crystal	case	method	remark	result
substitutional Cl at the O site in an amorphous Al2O3 stack between Mo(110) electrodes with 6.2 extra O/nm²	interface #1, 8.7 Å from the electrode's outermost atomic layer, in amorphous Al2O3, CN = 3 (Al), 8.9×10¹³/cm²	LAK	one site in one model	charge state adopted at the electrode's Fermi energy 1 e; Bader electron transfer from the defect to the electrode 0.47; atoms-in-molecules (AIM) net charge on the chlorine atom -0.88 e
B-Ta2O5	substitutional Ir impurity at the Ta site	DD-RSH-CAM	-	most positive stable charge state 3 e; lowest charge state that is stable -2 e
hexagonal GaN (layered, sheets fixed flat) with an average Sc cation-site occupancy of 41.7% and the dopants in successively filled adjacent layers perpendicular to c	unstrained Ga28Sc20N48 supercell	r²SCAN+rVV10	-	average QTAIM atomic charge of Sc 1.89 e; average QTAIM atomic charge of Ga 1.67 e; average QTAIM atomic charge of N -1.76 e
gas-phase reaction Ru(cyclo[CHCHCHCHN])(EtCp) + Si(OH)(NH2)3 → Ru(OSi(NH2)3)(EtCp) + cyclo[CHCHCHCHNH]	second reactant: a molecular model of a silanol on nitride; surface modeled: silicon nitride	PW6B95-D3(BJ)//ωB97X-D3(BJ)	not checked against measurements; the new group bends back onto the metal, which a surface may not allow	H(products) − H(reactants) at 298 K 101.0 kJ mol⁻¹
In-Zn-O in the amorphous phase (In:Zn at. ratio 1:1)	O atom (bonded to 1 In and 3 Zn; 3.22 Å from the defect) at interstitial H (charge -1; as H on metal; nearest metals Zn at 1.7 Å, Zn at 1.8 Å, In at 2.8 Å, Zn at 2.9 Å and Zn at 3.1 Å)	r2SCAN meta-GGA	not checked against measurements; a learned potential made the glass; usually not the lowest form at this charge; without the cell's charged background, about 0.2 eV higher per unit of positive charge; with the core hole its sign may differ	initial-state ΔBE(O 1s) vs. the O mean in the defect-free film 0.04 eV; defect-induced initial-state shift in the O 1s binding energy of the same atom -0.15 eV
acac-release step SiHOC(CH3)(CHC(CH3)(O))* ⟶ acac* + SiH* at the Ni(111) surface	acac: acetylacetonate	rev-vdW-DF2	not checked against measurements	reaction energy for separately adsorbed reactants and products 0.38 eV
gaseous SnF2Cl	name: chlorodifluorotin	ωB97X-D3(BJ)	-	E_ZPE 0.129 eV
gaseous GeH2(NH2)2	name: diaminogermane	ωB97X-D3(BJ)	-	Hirshfeld atomic charge of Ge 0.40 e; net Hirshfeld charge on each monatomic H ligand of the central Ge -0.07 e; Hirshfeld charge per amido ligand -0.12 e